Calculated properties

Crystal  Space group  Case  Method  Result
rorisite (CaFCl)  P4/nmm  +3% biaxial strain in the (001) plane  r2SCAN  energy relative to the unstrained cell 6.912 meV/atom; mean in-plane stress, positive in tension 2.232 GPa
α-GeTe  -  -2% (0001) biaxial strain  PET-OMAD-S (machine-learned potential)  energy relative to the unstrained cell 4.809 meV/atom; mean in-plane stress, positive in tension -1.507 GPa
trigonal AlB2N2P  P3m1  -3% (0001) biaxial strain  MACE-MPA-0 (machine-learned potential)  energy relative to the unstrained cell 22.26 meV/atom; mean in-plane stress, positive in tension -12.74 GPa
wurtzite SiC  -  uniaxial [0001] strain of +2.4%, laterally clamped  LDA  energy relative to the unstrained cell 10.10 meV/atom; uniaxial stress, positive in tension 13.13 GPa
zinc-blende InP  -  under uniaxial strain of +1.2% in the [111] direction  GFN1-xTB (tight binding)  energy relative to the unstrained cell 1.017 meV/atom; uniaxial stress, positive in tension 1.041 GPa
zinc-blende SnGe  -  (001) plane strained biaxially by +1.6%, remaining dimensions unchanged  MACE-MPA-0 (machine-learned potential)  energy relative to the unstrained cell 4.559 meV/atom; mean in-plane stress, positive in tension 1.498 GPa
gray antimony (Sb)  -  -2.25% (10-10) biaxial strain  PBEsol  energy relative to the unstrained cell 6.542 meV/atom; mean in-plane stress, positive in tension -1.668 GPa
trigonal K2PdC2  P-3m1  under uniaxial strain of +1% in the [0001] direction  PET-OMAD-S (machine-learned potential)  energy relative to the unstrained cell 1.849 meV/atom; uniaxial stress, positive in tension 2.486 GPa
Sn2GeSi  P-4m2  +3.6% biaxial strain in the (001) plane  PBE  energy relative to the unstrained cell 18.20 meV/atom; mean in-plane stress, positive in tension 2.800 GPa
fluorite-type LaH2  Fm-3m  -1.5% (001) biaxial strain  PET-MAD-S 1.6 (machine-learned potential)  energy relative to the unstrained cell 2.036 meV/atom; mean in-plane stress, positive in tension -1.390 GPa
wurtzite AlN  -  -1.5% (0001) biaxial strain  MEAM (force field)  energy relative to the unstrained cell 5.451 meV/atom; mean in-plane stress, positive in tension -5.719 GPa
beta-cristobalite SiO2  I-42d  under uniaxial strain of -2% in the [001] direction  non-SCC DFTB (tight binding)  energy relative to the unstrained cell 1.475 meV/atom; uniaxial stress, positive in tension -1.626 GPa
InAlN2  P3m1  +0.8% biaxial strain in the (0001) plane  PBE  energy relative to the unstrained cell 1.358 meV/atom; mean in-plane stress, positive in tension 2.374 GPa
face-centered cubic Ti  -  (111) plane strained biaxially by +1.6%, remaining dimensions unchanged  GFN1-xTB (tight binding)  energy relative to the unstrained cell 12.88 meV/atom; mean in-plane stress, positive in tension 5.114 GPa
cubic antiperovskite MgCNi3  -  +2% (001) biaxial strain  PET-MAD-S 1.6 (machine-learned potential)  energy relative to the unstrained cell 8.651 meV/atom; mean in-plane stress, positive in tension 6.134 GPa
zinc-blende AlP  F-43m  +2% biaxial strain in the (001) plane, other dimensions held  GFN1-xTB (tight binding)  energy relative to the unstrained cell 7.829 meV/atom; mean in-plane stress, positive in tension 2.797 GPa